DFT results

Crystal	Case	Method	Remark	Oxygen-17 quadrupolar coupling C_Q [MHz]
InGaZnO₄ (amorphous, low density, 4.75 g/cm³)	O atom (bonded to 2 In and 2 Zn at 1.90 to 2.20 Å), quenched sample no. 3, free of defects	r2SCAN with semicore states	such values missed their lab check; a learned potential made the glass	1.41